e + TiCl3(NH2) → NH2 + TiCl3+ + 2e (dissociative ionization, gas phase); CCSD(T)//ωB97X-D3(BJ) (remark: not checked against measurements; some of this molecule's thresholds have a large triples correction); thermochemical threshold energy at 0 K 12.40 eV
Rh(CO)2(NO)⁻ + CO⁺ ion-pair channel of gas-phase Rh(CO)3(NO) under electron impact; PBE0-D3(BJ)//ωB97X-D3(BJ) (remark: not checked against measurements; the double hybrid and the other functionals disagree); thermochemical threshold energy at 0 K 13.00 eV